Computed values

According to PBEsol ΔSCF on r2SCAN+rVV10 geometries, a surface Hf atom (bonded to 7 O; 2.5 Å below the adsorbate-free surface's top heavy atom) beside reacted HCl (split into Cl (on Hf) and H (on O)) on HfO₂ (amorphous, 6.7 surface OH per nm²) (coverage 0.84 per nm²) (remark: its lab check passed, but had no case like this; one small patch, and a learned potential made the glass; other products may be lower; less sure for a transition metal in a compound) has a Hf 4f7/2 relative binding energy (substrate line set to zero) of 0.57 eV.